First-principles data

At the BEEF-vdW level, Y2FeO4 (I4/mmm) (at a pressure of 6 GPa) shows a density of electronic states g(E) within roughly 0.2 eV on either side of the Fermi level of 0.290 states/eV per atom, a spin polarization around the Fermi energy of -65.94 % and a largest single-site spin moment (m_max) of 2.265 μ_B.